With PBEsol, we obtain for the (110) surface of GdCuS2 (space group P21/c) (9.3 Å film) an electron affinity of 3.59 eV. With PBEsol, we obtain for a (110) slab of lautite (CuAsS) (7.1-Å-thick slab) a mean distance to the nearest neighbour of 2.239 Å, a distance between the film's outermost nuclei of 5.944 Å and a shortest distance between two atoms of 2.196 Å.